Calculated properties

We ran r2SCAN meta-GGA on TaIr2Ga [No. 139] and found that its resistivity times mean free path, ρλ (in the basal plane) is 69.96 10⁻¹⁶ Ω m² and its resistivity times mean free path, ρλ (along c) is 17.61 10⁻¹⁶ Ω m².